DFT results

Formula  Symmetry  Case  Functional  Mean in-plane stress, positive in tension [GPa]
LuBa2Cu3O6  P4/mmm  -2.4% biaxial strain in the (001) plane, other dimensions held  r2SCAN meta-GGA  -9.702
Bi2Se  P-3m1  +3% biaxial strain in the (10-10) plane, other dimensions held  DFT (PBE)  1.832
Ge₂Si₅Sn₃  R3m, rhombohedral  -3% equibiaxial strain in (0001)  DFT (PBEsol)  -3.581
Au3InBi  P2/m  -2% biaxial strain in the (001) plane  DFT (PBEsol)  -0.995